one Ni atom on free-standing pristine graphene, at 6% biaxial tension by r²SCAN+rVV10 (remark: this method missed its lab check) -> E_sheet + E_free atom − E_sheet+atom at the most stable site 1.90 eV, ΔETS for atom permeation, referenced to the gas-phase atom 0.96 eV, energy at the most stable site relative to bulk Ni 2.95 eV, energy change on moving one Ni atom from the bulk to the transition state for crossing the sheet 5.81 eV
Cu in Fm-3m, Ru-N pair (Ru on Cu's site and interstitial N), 108-site supercell, 3.12 Å apart, sharing 3 host neighbours, N beside 6 Cu by PBEsol on rescaled r²SCAN geometries (remark: not checked against measurements) -> binding energy Eb (positive values indicate an attractive interaction) -0.102 eV
single Bi atom on suspended single-layer 1H-TaS2 with one V_S in the top face by r²SCAN+rVV10 on rev-vdW-DF2 geometries (remark: this method missed its lab check; noisy, as this method makes the sheet falsely magnetic) -> E_sheet + E_free atom − E_sheet+atom at the most stable site 2.34 eV, ΔETS for atom permeation, referenced to the gas-phase atom 2.57 eV, ΔE at the most stable site, relative to an adatom on the defect-free sheet -0.72 eV, saddle-point energy for permeation through the sheet, relative to an adatom on the pristine sheet 4.19 eV
individual Ir atom on free-standing graphene with a pore-6 defect (six atoms of one ring removed) and 6 N substitutionals on the rim sites by RPBE on r²SCAN+rVV10 geometries (remark: the same calculation in r2SCAN+rVV10 missed its lab check) -> E_sheet + E_free atom − E_sheet+atom at the most stable site 4.43 eV, ΔE at the most stable site, relative to an adatom on the defect-free sheet -3.78 eV
Mn single atom on defective free-standing 1H-WS2 monolayer with one missing W atom by rev-vdW-DF2 on r²SCAN+rVV10 geometries (remark: the same calculation in r2SCAN+rVV10 missed its lab check) -> E_sheet + E_free atom − E_sheet+atom at the most stable site 8.78 eV, ΔE at the most stable site, relative to an adatom on the defect-free sheet -8.34 eV
one W atom on free-standing monolayer 1H-WSe2 with a vacancy of one W and all its six Se neighbours by HSE06+rVV10 on r²SCAN+rVV10 geometries (remark: the same calculation in r2SCAN+rVV10 missed its lab check; the empty opening is metastable) -> E_sheet + E_free atom − E_sheet+atom at the most stable site 8.26 eV, ΔETS for atom permeation, referenced to the gas-phase atom -7.58 eV, ΔE at the most stable site, relative to an adatom on the defect-free sheet -7.09 eV, saddle-point energy for permeation through the sheet, relative to an adatom on the pristine sheet -6.40 eV
one Au atom on free-standing monolayer 1T-HfS2 with one S vacancy in the upper face by rev-vdW-DF2 on r²SCAN+rVV10 geometries (remark: the same calculation in r2SCAN+rVV10 missed its lab check) -> E_sheet + E_free atom − E_sheet+atom at the most stable site 4.27 eV, ΔETS for atom permeation, referenced to the gas-phase atom -0.63 eV, ΔE at the most stable site, relative to an adatom on the defect-free sheet -3.08 eV, saddle-point energy for permeation through the sheet, relative to an adatom on the pristine sheet 0.55 eV
Ru adatom on free-standing 1H-MoS2 monolayer with a MoS_6 vacancy, one Mo removed with all six nearest S by HSE06+rVV10 on r²SCAN+rVV10 geometries (remark: the same calculation in r2SCAN+rVV10 missed its lab check; includes a lasting relaxation of the sheet; the empty opening is metastable) -> E_sheet + E_free atom − E_sheet+atom at the most stable site 6.08 eV, ΔE at the most stable site, relative to an adatom on the defect-free sheet -3.59 eV
single Sc atom on suspended single-layer 1H-WS2 with one V_S in the top face by r²SCAN+rVV10 (remark: this method missed its lab check) -> E_sheet + E_free atom − E_sheet+atom at the most stable site 4.94 eV, ΔETS for atom permeation, referenced to the gas-phase atom 1.44 eV, energy at the most stable site relative to bulk Sc -0.75 eV, energy change on moving one Sc atom from the bulk to the transition state for crossing the sheet 5.63 eV, ΔE at the most stable site, relative to an adatom on the defect-free sheet -3.07 eV, saddle-point energy for permeation through the sheet, relative to an adatom on the pristine sheet 3.30 eV
single Pd atom on free-standing graphene with a V_C monovacancy, 2% biaxial tensile strain by RPBE on r²SCAN+rVV10 geometries (remark: the same calculation in r2SCAN+rVV10 missed its lab check) -> E_sheet + E_free atom − E_sheet+atom at the most stable site 5.03 eV, ΔETS for atom permeation, referenced to the gas-phase atom -2.11 eV, ΔE at the most stable site, relative to an adatom on the defect-free sheet -4.27 eV, saddle-point energy for permeation through the sheet, relative to an adatom on the pristine sheet -1.35 eV
NiSi in Pnma, Pt-Pt pair (Pt on Ni's site), MnP type structure, 96-site supercell, 3.88 Å apart, on lattice sites 3.85 Å apart, sharing 2 host neighbours by RPBE on rescaled r²SCAN geometries (remark: not checked against measurements) -> binding energy Eb (positive values indicate an attractive interaction) -0.008 eV
isolated In atom on substrate-free 1T-PtS2 single layer with a cross-layer S vacancy pair on nearest-neighbour top and bottom sites by HSE06+rVV10 on r²SCAN+rVV10 geometries (remark: the same calculation in r2SCAN+rVV10 missed its lab check; the empty opening is metastable) -> E_sheet + E_free atom − E_sheet+atom at the most stable site 3.31 eV, ΔETS for atom permeation, referenced to the gas-phase atom -1.93 eV, ΔE at the most stable site, relative to an adatom on the defect-free sheet -1.35 eV, saddle-point energy for permeation through the sheet, relative to an adatom on the pristine sheet 0.03 eV